DFT results

- α-cristobalite SiO<sub>2</sub>(101) surface with 4.9 single silanol groups per nm², band of the rock of CH3 bonded to N (mixed with the antisymmetric deformation of CH3 bonded to N; Si-N stretch of N bonded to two C and Si; the highest in wavenumber of 4 such; one mode per cell) at the reacting site after the step Hf-O-H* + SiH(NMe2)3 → Hf-O-SiH(NMe2)2* + HNMe2 (earlier: HfCl4 binds at O-H and loses Cl as HCl, then H2O replaces the grafted group's Cl with OH, releasing HCl (three times)), 1.6 nm² cell: r2SCAN+rVV10 (remark: not checked against measurements; the product may have lower forms) infrared intensity (per cell, field normal to the surface) 1.0 km/mol
- a-InGaZnO<sub>4</sub> with 6.9 surface OH sites per nm², band of the bend of OH bonded to Ga and In (the 2nd highest in wavenumber of 4 such; one mode per cell) at the reacting site before the step O-H* + O-AlCl2* → (O)2AlCl* + HCl (earlier: AlCl3 monomer binds at O-H and loses Cl as HCl), 1.2 nm² cell: r2SCAN+rVV10 (remark: not checked against measurements; one small patch, and a learned potential made the glass; other bonds also changed, which the equation doesn't show) infrared intensity (per cell, field normal to the surface) 13 km/mol
- Mo(110) with no preadsorbed species, band of the up-and-down vibration of H bonded to three Mo (mixed with the in-plane vibration of H bonded to three Mo; one mode per cell) at the reacting site before the step SiH3* → SiH2* + H* (earlier: SiH4 dissociates at its bond to H), 1.1 nm² cell: rev-vdW-DF2 (remark: not checked against measurements) infrared intensity (per cell, field normal to the surface) 0.1 km/mol
- 2×1-reconstructed (100) face of silicon with one hydrogen atom chemisorbed on every dimer atom, band of the bend of CH bonded to two C (the lower in wavenumber of 2 such; 2 modes per cell) at the reacting site after the step Si-H* + Ir(acac)3 → Si-Ir(acac)2* + Hacac, 1.2 nm² cell: rev-vdW-DF2 (remark: not checked against measurements; the product may have lower forms) infrared intensity (per cell, field normal to the surface) 17 km/mol
- hydroxylated α-Al<sub>2</sub>O<sub>3</sub>(0001) surface with 15.3 bridging OH groups per nm², band of the Ru-C stretch of CH bonded to two C and Ru (mixed with the skeletal bend at CH bonded to two C and Ru; the higher in wavenumber of 2 such; one mode per cell) at the reacting site after the step Ru(chd)(CO)3 → Ru(chd)(CO)2* + CO (chd = 1,3-cyclohexadiene), 1.4 nm² cell: rev-vdW-DF2 (remark: not checked against measurements; the product may have lower forms; less sure, as it couples to atoms that were held) infrared intensity (per cell, field normal to the surface) 0.3 km/mol
- Ru(0001) with no preadsorbed species, band of the symmetric C-H stretch of CH2 bonded to C and Zn (one mode per cell) at the reacting site after the step ZnEt2 → ZnEt* + Et*, 1.0 nm² cell: GGA-PBEsol (remark: not checked against measurements; the product may have lower forms) infrared intensity (per cell, field normal to the surface) 3.1 km/mol
- bare Ir(111), band of the bend of CH bonded to two C and Co (the 2nd highest in wavenumber of 6 such; one mode per cell) at the reacting site after the step CoCp(CO)2 → Co(C5H5)(CO)* + CO*, 1.0 nm² cell: r2SCAN+rVV10 (remark: not checked against measurements; the product may have lower forms) infrared intensity (per cell, field normal to the surface) 0.0 km/mol
- NH<sub>2</sub>/NH-terminated β-Si<sub>3</sub>N<sub>4</sub>(0001) (6.0 NH<sub>2</sub> nm⁻², 6.0 NH nm⁻²), band of the symmetric Si-N stretch of N bonded to Hf and two Si (one mode per cell) at the reacting site before the step N-H* + N-Hf(NH2)3* → (N)2Hf(NH2)2* + NH3 (earlier: HfCl4 binds at N-H and loses Cl as HCl, then NH3 replaces the grafted group's Cl with NH2, releasing HCl (three times)), 1.5 nm² cell: r2SCAN+rVV10 (remark: not checked against measurements) infrared intensity (per cell, field normal to the surface) 96 km/mol
- ZnS(110) (B3 structure) with a partially dissociated H<sub>2</sub>S layer (1:1 with surface Zn, one-third present as SH + H), band of the S-H stretch of weakly hydrogen-bonded SH bonded to Si and Zn (one mode per cell) at the reacting site after the step S-H* + SiMe3(NMe2) → S-SiMe3* + HNMe2, 1.2 nm² cell: r2SCAN+rVV10 (remark: not checked against measurements; the product may have lower forms) infrared intensity (per cell, field normal to the surface) 3.8 km/mol
- Ge(111), with one H on each top Ge atom, band of the rock of CH3 bonded to N (mixed with the antisymmetric deformation of CH3 bonded to N; the highest in wavenumber of 3 such; 3 modes per cell) at the reacting site after the step Ge-H* + Hf(NMe2)4 → Ge-Hf(NMe2)3* + HNMe2, 1.2 nm² cell: GGA-PBEsol (remark: not checked against measurements; the product may have lower forms) infrared intensity (per cell, field normal to the surface) 15 km/mol
- AlN(10-10), with one NH2 on each top Al and one H on each top N, band of the wag of NH2 bonded to Al (one mode per cell) at the reacting site after the step N-H* + Hf(NMe2)4 → N-Hf(NMe2)3* + HNMe2, 0.9 nm² cell: GGA-PBEsol (remark: not checked against measurements; the product may have lower forms; less sure, as it couples to atoms that were held; rough, from few k-points) infrared intensity (per cell, summed over both in-plane directions) 290 km/mol